Computed values

At the DFT-r2SCAN level, Si substituting for Mo at the (114)[1-10] symmetric tilt grain boundary in C11b MoSi2 (substituting for Mo 2.1 Å from the boundary plane, one antisite atom per 0.81 nm²) (remark: not checked against measurements) shows an E_seg relative to a substitutional site in bulk MoSi2 (negative if bound) of -2.26 eV.